Relaxed structures from a DFT study of Cu at the coincidence interface of Rh(111) with N-terminated WC-type TaN(0001)

They can include metastable forms and reference structures, such as a clean host or a free molecule. Learned potentials proposed many of the starting structures, and made any amorphous part.

A periodic cell (CuN52Rh95Ta39), relaxed in r2SCAN with the first 42 atoms held:
187
Lattice="10.7495 0 0 -5.3747 9.3093 0 -5.3747 3.1031 22.7178" pbc="T T T"
Ta 5.364 3.093 19.242
Ta -2.479 3.802 19.221
Ta 3.282 5.258 19.212
Ta -4.564 5.951 19.209
Ta -1.654 6.655 19.212
Ta 1.223 7.398 19.221
Ta -6.622 8.13 19.209
Ta -3.706 8.823 19.209
Ta -0.821 9.541 19.242
Ta -8.687 10.27 19.242
Ta -5.771 10.991 19.212
Ta -2.888 11.704 19.221
Ta 0.41 4.532 19.253
N -2.947 5.473 20.343
N 2.905 6.968 20.343
N -4.964 7.635 20.312
N -4.101 10.463 20.343
N -0.821 3.292 20.441
N 2.099 4.085 20.441
N -5.826 4.811 20.35
N -0.047 6.218 20.441
N -2.087 8.3 20.35
N 0.832 9.041 20.45
N -6.979 9.793 20.35
N -1.27 11.221 20.45
N -9.081 11.952 20.45
Rh 0.444 7.637 22.11
Rh -7.671 12.317 22.11
Rh -2.291 12.259 22.11
Rh 1.814 5.198 22.228
Rh -6.22 5.251 22.236
Rh -3.533 5.37 22.234
Rh -0.868 5.414 22.228
Rh -7.641 7.527 22.234
Rh -2.272 7.739 22.236
Rh -9.038 9.901 22.182
Rh -6.401 9.914 22.236
Rh -3.719 10.006 22.234
Rh -0.965 10.03 22.182
Rh -10.265 12.283 22.182
Rh -5.089 12.293 22.228
Rh -4.964 7.635 22.28
Rh 0.441 1.44 1.692
Rh 5.78 1.441 1.693
Rh 8.488 1.428 1.686
Rh 3.113 1.457 1.677
Rh 7.126 3.744 1.675
Rh -0.926 3.756 1.705
Rh 1.756 3.786 1.705
Rh 4.439 3.793 1.685
Rh -2.302 6.07 1.694
Rh 0.387 6.091 1.704
Rh 3.076 6.125 1.691
Rh 5.766 6.088 1.66
Rh -3.61 8.419 1.662
Rh -0.961 8.413 1.687
Rh 1.726 8.432 1.675
Rh 4.435 8.442 1.658
Rh -0.948 0.671 3.865
Rh 1.747 0.675 3.88
Rh 4.435 0.682 3.868
Rh 7.116 0.674 3.867
Rh -2.293 2.999 3.878
Rh 0.403 2.998 3.885
Rh 3.099 3.002 3.876
Rh 5.781 3 3.869
Rh -3.635 5.33 3.875
Rh -0.949 5.33 3.884
Rh 1.751 5.335 3.889
Rh 4.441 5.328 3.865
Rh -4.975 7.656 3.867
Rh -2.285 7.664 3.873
Rh 0.403 7.665 3.874
Rh 3.093 7.662 3.869
Rh -0.946 2.24 6.066
Rh 1.752 2.236 6.067
Rh 4.429 2.234 6.094
Rh 7.112 2.238 6.092
Rh -2.295 4.556 6.076
Rh 0.4 4.563 6.07
Rh 3.08 4.563 6.072
Rh 5.762 4.557 6.077
Rh -3.638 6.886 6.057
Rh -0.945 6.888 6.061
Rh 1.736 6.896 6.071
Rh 4.424 6.896 6.051
Rh -4.97 9.225 6.055
Rh -2.278 9.214 6.072
Rh 0.401 9.223 6.088
Rh 3.082 9.228 6.072
Rh 0.358 1.475 8.246
Rh 0.417 6.142 8.246
Rh 3.105 6.096 8.25
Rh 5.773 6.12 8.242
Rh -2.28 6.164 8.246
Rh 4.425 8.443 8.238
Rh -3.638 8.462 8.236
Rh 3.066 1.471 8.288
Rh 5.768 1.469 8.269
Rh 8.434 1.485 8.276
Rh -0.978 3.832 8.265
Rh 1.725 3.77 8.273
Rh 4.415 3.769 8.289
Rh 7.103 3.812 8.282
Rh 1.763 8.445 8.275
Rh -0.922 8.475 8.277
Rh 0.261 3.045 10.427
Cu 1.769 5.294 10.383
Rh 4.494 5.296 10.431
Rh -3.581 5.429 10.438
Rh -0.888 5.478 10.423
Rh 3.119 7.6 10.425
Rh -4.979 7.676 10.383
Rh -2.279 7.768 10.409
Rh -6.385 9.982 10.425
Rh -3.73 10.028 10.417
Rh 5.802 3.021 10.488
Rh -2.319 3.111 10.548
Rh 0.488 7.677 10.52
Rh 1.727 9.974 10.483
Rh -0.986 10.067 10.505
Rh 2.95 3.018 10.575
N 4.14 1.891 12.213
N 7.046 2.614 12.191
N -0.817 3.263 12.22
N 2.12 4.037 12.217
N -0.036 6.185 12.209
N 0.829 9.036 12.193
N 4.949 4.802 12.296
N -2.94 5.467 12.313
N 2.909 6.93 12.289
N -4.958 7.627 12.347
N -2.099 8.289 12.307
N -6.975 9.767 12.301
N -4.097 10.436 12.321
Ta 2.498 2.38 13.43
Ta 5.379 3.082 13.419
Ta -2.472 3.784 13.43
Ta 0.42 4.508 13.39
Ta 3.293 5.232 13.433
Ta -1.639 6.635 13.436
Ta 1.227 7.381 13.418
Ta -6.628 8.107 13.442
Ta -0.815 9.523 13.414
Ta 2.069 10.251 13.412
Ta -5.766 10.973 13.445
Ta -4.557 5.935 13.452
Ta -3.701 8.806 13.458
N -3.719 2.603 14.903
N -0.817 3.325 14.912
N 2.067 4.048 14.912
N 4.96 4.749 14.926
N -2.891 5.454 14.931
N -0.001 6.181 14.908
N 2.878 6.915 14.924
N -4.963 7.623 14.941
N -2.054 8.337 14.928
N 0.821 9.058 14.901
N -7.036 9.779 14.926
N -4.116 10.497 14.935
N -1.228 11.207 14.908
Ta 2.487 2.379 16.328
Ta 5.376 3.088 16.329
Ta -2.478 3.8 16.327
Ta 0.414 4.522 16.324
Ta 3.302 5.241 16.324
Ta -4.55 5.948 16.329
Ta -1.651 6.662 16.326
Ta 1.235 7.389 16.322
Ta -6.621 8.108 16.326
Ta -3.713 8.82 16.33
Ta -0.824 9.537 16.328
Ta 2.065 10.252 16.327
Ta -5.782 10.971 16.328
N -0.817 3.333 17.74
N 2.062 4.059 17.74
N 4.953 4.758 17.729
N -2.897 5.46 17.722
N -0.005 6.188 17.739
N 2.876 6.925 17.72
N -4.963 7.629 17.715
N -2.057 8.342 17.729
N 0.82 9.064 17.75
N -7.032 9.787 17.728
N -4.116 10.501 17.723
N -3.721 2.609 17.751
N -1.234 11.214 17.752

A periodic cell (CuN52Rh95Ta39), relaxed in r2SCAN with the first 42 atoms held:
187
Lattice="10.7495 0 0 -5.3747 9.3093 0 -5.3747 3.1031 22.7178" pbc="T T T"
Ta 5.364 3.093 19.242
Ta -2.479 3.802 19.221
Ta 3.282 5.258 19.212
Ta -4.564 5.951 19.209
Ta -1.654 6.655 19.212
Ta 1.223 7.398 19.221
Ta -6.622 8.13 19.209
Ta -3.706 8.823 19.209
Ta -0.821 9.541 19.242
Ta -8.687 10.27 19.242
Ta -5.771 10.991 19.212
Ta -2.888 11.704 19.221
Ta 0.41 4.532 19.253
N -2.947 5.473 20.343
N 2.905 6.968 20.343
N -4.964 7.635 20.312
N -4.101 10.463 20.343
N -0.821 3.292 20.441
N 2.099 4.085 20.441
N -5.826 4.811 20.35
N -0.047 6.218 20.441
N -2.087 8.3 20.35
N 0.832 9.041 20.45
N -6.979 9.793 20.35
N -1.27 11.221 20.45
N -9.081 11.952 20.45
Rh 0.444 7.637 22.11
Rh -7.671 12.317 22.11
Rh -2.291 12.259 22.11
Rh 1.814 5.198 22.228
Rh -6.22 5.251 22.236
Rh -3.533 5.37 22.234
Rh -0.868 5.414 22.228
Rh -7.641 7.527 22.234
Rh -2.272 7.739 22.236
Rh -9.038 9.901 22.182
Rh -6.401 9.914 22.236
Rh -3.719 10.006 22.234
Rh -0.965 10.03 22.182
Rh -10.265 12.283 22.182
Rh -5.089 12.293 22.228
Rh -4.964 7.635 22.28
Rh 0.445 1.417 1.692
Rh 3.119 1.434 1.673
Rh 5.786 1.42 1.693
Rh 8.493 1.406 1.686
Rh -0.921 3.731 1.707
Rh 7.134 3.721 1.677
Rh 1.759 3.763 1.706
Rh 4.444 3.771 1.685
Rh -2.292 6.043 1.693
Rh 0.393 6.069 1.707
Rh 3.081 6.104 1.691
Rh 5.771 6.062 1.657
Rh -3.602 8.392 1.658
Rh -0.954 8.39 1.685
Rh 1.73 8.412 1.676
Rh 4.44 8.419 1.657
Rh -0.936 0.629 3.863
Rh 1.758 0.629 3.87
Rh 4.444 0.643 3.869
Rh 7.126 0.635 3.866
Rh -2.282 2.96 3.883
Rh 0.417 2.956 3.892
Rh 3.107 2.961 3.874
Rh 5.788 2.962 3.867
Rh -3.626 5.294 3.873
Rh -0.938 5.296 3.894
Rh 1.762 5.298 3.886
Rh 4.45 5.29 3.866
Rh -4.963 7.618 3.858
Rh -2.279 7.626 3.863
Rh 0.413 7.628 3.877
Rh 3.104 7.622 3.872
Rh -0.93 2.186 6.064
Rh 1.765 2.18 6.071
Rh 4.443 2.175 6.09
Rh 7.126 2.184 6.083
Rh -2.282 4.5 6.073
Rh 0.411 4.509 6.066
Rh 3.095 4.505 6.068
Rh 5.777 4.5 6.074
Rh -3.62 6.828 6.056
Rh -0.93 6.839 6.068
Rh 1.752 6.845 6.072
Rh 4.437 6.841 6.052
Rh -4.955 9.166 6.054
Rh -2.265 9.162 6.072
Rh 0.414 9.17 6.089
Rh 3.098 9.178 6.069
Rh 0.373 1.389 8.244
Rh 3.119 6.021 8.246
Rh -2.258 6.089 8.246
Rh 5.789 6.055 8.238
Rh -3.614 8.386 8.24
Rh 4.436 8.377 8.232
Rh 3.09 1.377 8.284
Rh 5.783 1.394 8.272
Rh 8.436 1.416 8.277
Rh 1.754 3.674 8.268
Rh 4.442 3.687 8.281
Rh 7.117 3.745 8.28
Rh -0.958 3.751 8.259
Rh 0.46 6.058 8.259
Rh -0.902 8.387 8.265
Rh 1.769 8.379 8.28
Rh 0.284 2.932 10.415
Rh 1.834 5.131 10.43
Rh 4.5 5.229 10.423
Rh -3.566 5.359 10.427
Rh -0.863 5.373 10.4
Rh 3.134 7.519 10.422
Rh -4.965 7.607 10.382
Rh -2.245 7.7 10.425
Rh -6.392 9.907 10.412
Rh -3.739 9.929 10.441
Rh 5.822 2.949 10.496
Rh -2.302 3.052 10.539
Cu -0.93 9.944 10.456
Rh 1.726 9.89 10.486
Rh 3.078 2.829 10.552
Rh 0.513 7.541 10.555
N 4.113 1.93 12.195
N 7.032 2.639 12.197
N -0.827 3.293 12.221
N 2.1 4.122 12.234
N -0.052 6.253 12.213
N 0.802 9.073 12.189
N 4.934 4.834 12.307
N -2.953 5.485 12.311
N 2.908 6.979 12.316
N -4.972 7.647 12.346
N -2.068 8.353 12.285
N -6.974 9.785 12.302
N -4.111 10.481 12.307
Ta 2.489 2.415 13.428
Ta 5.361 3.107 13.41
Ta -2.48 3.807 13.428
Ta 0.402 4.549 13.396
Ta 3.28 5.272 13.446
Ta -1.663 6.674 13.433
Ta 1.217 7.422 13.427
Ta -3.698 8.834 13.436
Ta -0.824 9.566 13.421
Ta 2.061 10.274 13.411
Ta -5.773 11.004 13.443
Ta -4.561 5.965 13.455
Ta -6.629 8.143 13.456
N -3.725 2.623 14.902
N -0.823 3.348 14.913
N 2.057 4.075 14.916
N 4.952 4.77 14.93
N -2.899 5.476 14.931
N -0.013 6.207 14.908
N 2.871 6.941 14.935
N -4.963 7.644 14.941
N -2.065 8.36 14.924
N 0.819 9.082 14.906
N -7.037 9.802 14.928
N -4.12 10.52 14.927
N -1.24 11.234 14.905
Ta 2.481 2.396 16.327
Ta 5.371 3.105 16.328
Ta -2.484 3.816 16.326
Ta 0.409 4.54 16.326
Ta 3.296 5.259 16.329
Ta -4.554 5.964 16.329
Ta -1.658 6.68 16.325
Ta 1.229 7.406 16.327
Ta -6.623 8.125 16.329
Ta -3.718 8.837 16.325
Ta -0.829 9.554 16.326
Ta 2.061 10.269 16.327
Ta -5.786 10.988 16.327
N -0.821 3.342 17.74
N 2.058 4.068 17.741
N 4.951 4.767 17.73
N -2.9 5.47 17.721
N -0.009 6.199 17.74
N 2.873 6.936 17.723
N -4.964 7.64 17.715
N -2.061 8.353 17.728
N -7.035 9.798 17.729
N -4.119 10.512 17.722
N -3.724 2.619 17.751
N 0.816 9.075 17.751
N -1.238 11.224 17.751

A periodic cell (CuN52Rh95Ta39), relaxed in r2SCAN with the first 42 atoms held:
187
Lattice="10.7495 0 0 -5.3747 9.3093 0 -5.3747 3.1031 22.7178" pbc="T T T"
Ta 5.364 3.093 19.242
Ta -2.479 3.802 19.221
Ta 3.282 5.258 19.212
Ta -4.564 5.951 19.209
Ta -1.654 6.655 19.212
Ta 1.223 7.398 19.221
Ta -6.622 8.13 19.209
Ta -3.706 8.823 19.209
Ta -0.821 9.541 19.242
Ta -8.687 10.27 19.242
Ta -5.771 10.991 19.212
Ta -2.888 11.704 19.221
Ta 0.41 4.532 19.253
N -2.947 5.473 20.343
N 2.905 6.968 20.343
N -4.964 7.635 20.312
N -4.101 10.463 20.343
N -0.821 3.292 20.441
N 2.099 4.085 20.441
N -5.826 4.811 20.35
N -0.047 6.218 20.441
N -2.087 8.3 20.35
N 0.832 9.041 20.45
N -6.979 9.793 20.35
N -1.27 11.221 20.45
N -9.081 11.952 20.45
Rh 0.444 7.637 22.11
Rh -7.671 12.317 22.11
Rh -2.291 12.259 22.11
Rh 1.814 5.198 22.228
Rh -6.22 5.251 22.236
Rh -3.533 5.37 22.234
Rh -0.868 5.414 22.228
Rh -7.641 7.527 22.234
Rh -2.272 7.739 22.236
Rh -9.038 9.901 22.182
Rh -6.401 9.914 22.236
Rh -3.719 10.006 22.234
Rh -0.965 10.03 22.182
Rh -10.265 12.283 22.182
Rh -5.089 12.293 22.228
Rh -4.964 7.635 22.28
Rh 0.441 1.434 1.693
Rh 5.782 1.435 1.693
Rh 8.489 1.422 1.687
Rh 3.113 1.451 1.676
Rh -0.924 3.749 1.706
Rh 7.127 3.737 1.675
Rh 1.755 3.78 1.707
Rh 4.438 3.786 1.685
Rh -2.3 6.06 1.69
Rh 0.388 6.085 1.704
Rh 3.077 6.119 1.691
Rh 5.765 6.08 1.657
Rh -3.608 8.411 1.657
Rh -0.959 8.406 1.683
Rh 1.727 8.427 1.675
Rh 4.436 8.437 1.659
Rh -0.948 0.661 3.872
Rh 1.75 0.661 3.875
Rh 4.436 0.67 3.865
Rh 7.117 0.665 3.865
Rh -2.293 2.99 3.878
Rh 0.404 2.99 3.894
Rh 3.1 2.989 3.877
Rh 5.783 2.99 3.868
Rh -3.633 5.321 3.872
Rh -0.948 5.322 3.885
Rh 1.753 5.325 3.884
Rh 4.444 5.319 3.865
Rh -4.97 7.647 3.858
Rh -2.287 7.653 3.86
Rh 0.403 7.656 3.876
Rh 3.096 7.651 3.869
Rh -0.943 2.228 6.065
Rh 1.753 2.223 6.072
Rh 4.434 2.215 6.091
Rh 7.115 2.222 6.093
Rh -2.293 4.543 6.077
Rh 3.088 4.548 6.063
Rh 5.767 4.541 6.074
Rh 0.401 4.552 6.07
Rh -3.633 6.87 6.052
Rh -0.94 6.875 6.062
Rh 1.739 6.885 6.066
Rh 4.426 6.884 6.052
Rh -4.968 9.211 6.052
Rh -2.279 9.201 6.062
Rh 0.404 9.204 6.087
Rh 3.087 9.216 6.067
Rh 0.354 1.452 8.248
Rh -2.265 6.145 8.249
Rh 3.111 6.077 8.241
Rh 5.78 6.102 8.237
Rh -3.637 8.439 8.23
Rh 4.427 8.431 8.235
Rh 3.073 1.434 8.278
Rh 5.777 1.439 8.273
Rh 8.43 1.462 8.283
Rh 1.73 3.739 8.256
Rh 4.433 3.74 8.276
Rh -0.977 3.817 8.27
Rh 7.111 3.794 8.284
Rh 0.442 6.113 8.258
Rh 1.764 8.431 8.273
Rh -0.921 8.45 8.265
Rh 0.267 3.033 10.422
Rh 1.817 5.221 10.406
Rh 4.485 5.268 10.424
Rh -3.575 5.405 10.428
Rh 3.121 7.56 10.423
Rh -4.98 7.661 10.382
Rh -2.292 7.751 10.403
Rh -6.402 9.959 10.422
Rh -3.731 10 10.42
Rh 3.001 2.944 10.531
Rh 5.813 2.993 10.494
Rh -2.308 3.096 10.536
Rh -0.855 5.521 10.464
Cu 0.462 7.682 10.456
Rh 1.704 9.915 10.523
Rh -0.984 10.028 10.493
N 4.13 1.902 12.204
N 7.034 2.624 12.197
N -0.822 3.273 12.221
N 2.113 4.077 12.223
N -0.029 6.195 12.237
N 0.843 9.056 12.207
N 4.94 4.815 12.297
N -2.937 5.466 12.305
N 2.888 6.96 12.301
N -4.96 7.633 12.346
N -2.092 8.295 12.299
N -6.983 9.776 12.303
N -4.097 10.453 12.314
Ta 2.499 2.389 13.432
Ta 5.372 3.092 13.415
Ta -2.478 3.788 13.43
Ta 0.416 4.518 13.404
Ta 3.286 5.254 13.439
Ta -4.556 5.941 13.448
Ta -1.643 6.643 13.428
Ta 1.22 7.395 13.431
Ta -6.625 8.118 13.446
Ta -0.818 9.536 13.409
Ta 2.063 10.257 13.416
Ta -5.765 10.981 13.439
Ta -3.699 8.819 13.452
N -3.723 2.61 14.906
N -0.819 3.329 14.914
N 2.064 4.056 14.914
N 4.958 4.758 14.926
N -2.894 5.459 14.929
N -0.007 6.187 14.917
N 2.878 6.923 14.929
N -4.961 7.629 14.939
N -2.057 8.345 14.926
N 0.818 9.067 14.907
N -7.034 9.784 14.927
N -4.115 10.503 14.932
N -1.233 11.214 14.905
Ta 2.485 2.384 16.328
Ta 5.374 3.093 16.328
Ta -2.48 3.804 16.327
Ta 0.412 4.527 16.328
Ta 3.301 5.247 16.326
Ta -4.551 5.953 16.327
Ta -1.654 6.668 16.325
Ta 1.232 7.394 16.325
Ta -6.62 8.113 16.327
Ta -3.714 8.825 16.328
Ta -0.826 9.542 16.327
Ta 2.063 10.257 16.329
Ta -5.783 10.975 16.327
N -0.819 3.335 17.741
N 2.061 4.061 17.741
N 4.953 4.761 17.729
N -2.898 5.463 17.721
N -0.007 6.191 17.741
N 2.875 6.928 17.722
N -4.963 7.632 17.715
N -2.059 8.345 17.728
N -7.033 9.79 17.728
N -4.117 10.505 17.722
N -3.722 2.612 17.752
N 0.818 9.067 17.751
N -1.236 11.217 17.751

A periodic cell (CuN52Rh95Ta39), relaxed in r2SCAN with the first 42 atoms held:
187
Lattice="10.7495 0 0 -5.3747 9.3093 0 -5.3747 3.1031 22.7178" pbc="T T T"
Ta 5.364 3.093 19.242
Ta -2.479 3.802 19.221
Ta 3.282 5.258 19.212
Ta -4.564 5.951 19.209
Ta -1.654 6.655 19.212
Ta 1.223 7.398 19.221
Ta -6.622 8.13 19.209
Ta -3.706 8.823 19.209
Ta -0.821 9.541 19.242
Ta -8.687 10.27 19.242
Ta -5.771 10.991 19.212
Ta -2.888 11.704 19.221
Ta 0.41 4.532 19.253
N -2.947 5.473 20.343
N 2.905 6.968 20.343
N -4.964 7.635 20.312
N -4.101 10.463 20.343
N -0.821 3.292 20.441
N 2.099 4.085 20.441
N -5.826 4.811 20.35
N -0.047 6.218 20.441
N -2.087 8.3 20.35
N 0.832 9.041 20.45
N -6.979 9.793 20.35
N -1.27 11.221 20.45
N -9.081 11.952 20.45
Rh 0.444 7.637 22.11
Rh -7.671 12.317 22.11
Rh -2.291 12.259 22.11
Rh 1.814 5.198 22.228
Rh -6.22 5.251 22.236
Rh -3.533 5.37 22.234
Rh -0.868 5.414 22.228
Rh -7.641 7.527 22.234
Rh -2.272 7.739 22.236
Rh -9.038 9.901 22.182
Rh -6.401 9.914 22.236
Rh -3.719 10.006 22.234
Rh -0.965 10.03 22.182
Rh -10.265 12.283 22.182
Rh -5.089 12.293 22.228
Rh -4.964 7.635 22.28
Rh 0.437 1.433 1.692
Rh 3.111 1.45 1.677
Rh 5.777 1.433 1.695
Rh 8.483 1.422 1.687
Rh -0.929 3.75 1.706
Rh 7.122 3.737 1.675
Rh 1.752 3.779 1.706
Rh 4.435 3.786 1.686
Rh -2.304 6.062 1.692
Rh 0.384 6.086 1.707
Rh 3.072 6.119 1.692
Rh 5.76 6.079 1.657
Rh -3.612 8.41 1.657
Rh -0.965 8.408 1.69
Rh 1.722 8.425 1.679
Rh 4.429 8.436 1.657
Rh -0.953 0.658 3.865
Rh 1.742 0.658 3.872
Rh 4.431 0.672 3.877
Rh 7.111 0.664 3.87
Rh -2.299 2.987 3.879
Rh 0.398 2.985 3.887
Rh 3.09 2.989 3.877
Rh 5.776 2.991 3.867
Rh -3.643 5.319 3.872
Rh -0.956 5.319 3.888
Rh 1.744 5.324 3.887
Rh 4.435 5.317 3.87
Rh -4.979 7.646 3.855
Rh 3.089 7.649 3.873
Rh -2.296 7.651 3.871
Rh 0.4 7.652 3.885
Rh -0.956 2.223 6.065
Rh 1.744 2.219 6.072
Rh 4.423 2.215 6.087
Rh 7.1 2.225 6.096
Rh -2.308 4.541 6.077
Rh 0.388 4.547 6.067
Rh 3.078 4.545 6.071
Rh 5.751 4.542 6.083
Rh -3.641 6.867 6.051
Rh -0.95 6.874 6.064
Rh 1.736 6.88 6.081
Rh 4.416 6.877 6.057
Rh -4.978 9.203 6.05
Rh -2.286 9.198 6.07
Rh 0.395 9.207 6.096
Rh 3.076 9.215 6.073
Rh 0.343 1.446 8.242
Rh -2.294 6.142 8.247
Rh 3.092 6.075 8.247
Rh 5.761 6.104 8.25
Rh -3.649 8.437 8.231
Rh 4.414 8.421 8.236
Rh 3.058 1.442 8.279
Rh 5.755 1.467 8.279
Rh 8.416 1.466 8.279
Rh 1.71 3.74 8.257
Rh -1 3.804 8.26
Rh 4.406 3.759 8.296
Rh 7.08 3.804 8.291
Rh 0.419 6.119 8.255
Rh 1.748 8.433 8.286
Rh -0.929 8.455 8.277
Rh 0.228 3.003 10.422
Rh 1.759 5.225 10.402
Cu 4.483 5.286 10.438
Rh -3.581 5.419 10.445
Rh -0.908 5.444 10.41
Rh 3.127 7.566 10.432
Rh -4.986 7.674 10.376
Rh -2.287 7.743 10.412
Rh -6.408 9.952 10.416
Rh -3.738 9.993 10.421
Rh 2.953 2.937 10.536
Rh 5.743 3.039 10.509
Rh -2.362 3.083 10.545
Rh -0.99 10.029 10.49
Rh 1.704 9.958 10.491
Rh 0.492 7.62 10.55
N 4.134 1.9 12.2
N 7.059 2.62 12.198
N -0.797 3.274 12.23
N 2.137 4.074 12.203
N -0.05 6.22 12.225
N 0.826 9.047 12.198
N 4.954 4.78 12.26
N -2.93 5.471 12.315
N 2.917 6.945 12.301
N -4.954 7.622 12.34
N -2.098 8.293 12.306
N -6.967 9.777 12.304
N -4.095 10.446 12.318
Ta 2.501 2.391 13.427
Ta 5.38 3.091 13.412
Ta -2.464 3.79 13.431
Ta 0.43 4.527 13.392
Ta 3.306 5.244 13.434
Ta -4.561 5.929 13.436
Ta -1.644 6.646 13.448
Ta 1.231 7.392 13.428
Ta -6.619 8.117 13.44
Ta -0.819 9.533 13.412
Ta 2.074 10.258 13.413
Ta -5.761 10.983 13.446
Ta -3.7 8.815 13.454
N -3.716 2.608 14.904
N -0.811 3.332 14.915
N 2.07 4.056 14.909
N 4.963 4.754 14.921
N -2.891 5.458 14.932
N 0.001 6.189 14.914
N 2.881 6.923 14.927
N -4.96 7.626 14.937
N -2.055 8.345 14.929
N 0.823 9.066 14.903
N -7.032 9.786 14.927
N -4.113 10.503 14.934
N -1.229 11.214 14.904
Ta 2.488 2.384 16.326
Ta 5.378 3.092 16.327
Ta -2.477 3.804 16.327
Ta 0.417 4.527 16.325
Ta 3.303 5.246 16.323
Ta -4.547 5.952 16.325
Ta -1.651 6.668 16.328
Ta 1.237 7.394 16.326
Ta -6.618 8.113 16.325
Ta -3.712 8.824 16.328
Ta -0.823 9.542 16.327
Ta 2.067 10.257 16.327
Ta -5.78 10.976 16.328
N -0.816 3.336 17.741
N 2.064 4.061 17.74
N 4.954 4.76 17.728
N -2.897 5.463 17.722
N -0.004 6.191 17.741
N 2.879 6.928 17.721
N -4.961 7.631 17.715
N -2.056 8.346 17.729
N -7.031 9.789 17.728
N -4.114 10.504 17.723
N -3.72 2.612 17.751
N 0.82 9.067 17.751
N -1.234 11.217 17.751
